Calculated properties

r2SCAN+rVV10 gives the band of the rock of CH3 bonded to N (mixed with the antisymmetric N-C stretch of CH3 bonded to N; the 3rd highest in wavenumber of 4 such; 2 modes per cell) at the reacting site after the step SiMe3(NMe2) → SiMe3* + NMe2* on Mo(110) with 0.5 ML O in threefold hollows, (2×1) (1.1 nm² per periodic cell) (remark: such values missed their lab check in r2SCAN+rVV10; the product may have lower forms) a harmonic vibrational frequency of the band's lowest mode of 1077 cm-1 and a maximum harmonic wavenumber among the band's modes of 1105 cm-1.